Computed values

r2SCAN run on Cd2Co11Zr3B2 (R-3m) finished: maximum local magnetic moment = 1.74 μ_B, magnetisation μ_0M = 0.00 T, modulus of the electron spin polarization P(E_F) = 0.00 %, E(lowest non-FM order) − E(FM) = -26 meV per magnetic atom
r²SCAN+U run on Zn15Ni13Co2O32H2 (Cm) finished: maximum local magnetic moment = 1.69 μ_B, magnetisation μ_0M = 0.04 T, E(lowest non-FM order) − E(FM) = -6 meV per magnetic atom
r2SCAN run on Bi2Gd4O9 (P-3m1) finished: maximum local magnetic moment = 6.85 μ_B, E(lowest non-FM order) − E(FM) = -4 meV per magnetic atom
r²SCAN+U run on CsFeSi2O6 (P1) finished: maximum local magnetic moment = 3.84 μ_B, magnetisation μ_0M = 0.00 T, E(lowest non-FM order) − E(FM) = -31.3 meV per magnetic atom